Computed values

According to HSE06 ΔSCF on r2SCAN+rVV10 geometries, a surface Zn atom (bonded to 3 O, and to F of the adsorbate; 1.4 Å below the adsorbate-free surface's top heavy atom) beside intact adsorbed MoF6 on hydroxylated wurtzite ZnO(0001), with 5.6 bridging OH per nm² (coverage 0.92 per nm²) (remark: its lab check passed, but had no case like this; the slab has an unscreened polarization field; partly dissociated, with a bond stretched by over 18%; the slab's own field lowers the top's lines by roughly 0.2 eV against the substrate's; a bond of the surface opens) has a core-level Zn 2p3/2 binding-energy shift (relative to the substrate's own line) of -0.02 eV.